Calculated properties

[PBEsol+DMFT] ZnCuCoMg in Pmmm, #47: largest screened d-shell local moment in the paramagnetic phase = 0.340 μ_B, largest instantaneous d-shell magnetic moment = 1.327 μ_B, quasiparticle mass renormalization = 1.572
[PBEsol+DMFT] Ni3Ta4 in P6/mmm, #191: largest screened d-shell local moment in the paramagnetic phase = 0.081 μ_B, largest instantaneous d-shell magnetic moment = 1.074 μ_B, quasiparticle mass renormalization = 1.138
[PBEsol+DMFT] Sn2InFe3 in P6/mmm, #191 (remark: not the ground state): largest screened d-shell local moment in the paramagnetic phase = 1.515 μ_B, largest instantaneous d-shell magnetic moment = 2.157 μ_B, quasiparticle mass renormalization = 3.856
[PBEsol+DMFT] NiPt3Fe3Mn in Pmm2, #25: largest screened d-shell local moment in the paramagnetic phase = 3.563 μ_B, largest instantaneous d-shell magnetic moment = 3.729 μ_B